| Compound | Space group | System | Functional | Remark | Result |
|---|---|---|---|---|---|
| TaMo | Cmmm | (010) surface | r²SCAN | - | surface energy 2.72 J/m^2 |
| Mg₂Pd₂Ga (013) surface | #71 | - | r²SCAN | - | WF 3.94 eV |
| LiBeP | #129 | - | DD-r²SCANH | - | smallest vertical gap relative to the band gap Eg, both from DD-r2SCANH 0.47 eV |
| TiMo | #221 | - | r²SCAN, with independent particles | - | imaginary part of the film's refractive index at 193 nm 2.68; film RI at 193 nm 0.78; film thickness required to reach an optical density of 3 at 193 nm 42 nm |
| LaCu2In2 | C2/m | - | r²SCAN+rVV10 | - | net magnetic moment μ 0.00 μ_B/atom |
| Li₄WO₅ (110) surface | #79 | - | r²SCAN | - | surface energy 0.61 J/m^2 |
| Ti₃GeO₈ | #65 | - | r²SCANh | - | calculated electronic band gap 2.88 eV |
| Na₂Mn₃O₇ | #2 | - | r²SCAN | - | formation energy from the elements -2.08 eV per atom |
| Y3ZrO | P4/mmm | - | r²SCAN+rVV10 | - | average volume per atom 23.1 Å^3/atom |
| Zn2SnO4 | R-3 | - | r²SCAN | - | formation energy from the elements -1.61 eV per atom |
| AgCuAl₂Te₄ | #82 | - | r²SCAN | - | average volume per atom 29.0 Å^3/atom |
| MgFe₂PdO₆ | #146 | - | HSE06 | - | calculated electronic band gap 2.70 eV |
| Na₃Cu₃P₂ | #166 | - | r²SCAN | - | average volume per atom 18.3 Å^3/atom |
| DyFe₄Be (101̄1) surface | #191 | - | r²SCAN | - | surface energy 2.11 J/m^2 |
| As₂Te₂S | #166 | - | r²SCAN+rVV10 | - | G 23 GPa; Young modulus 58 GPa |
| cubic potassium aluminate (311) surface | - | - | r²SCAN | perhaps lowered by a distortion | surface energy 1.15 J/m^2 |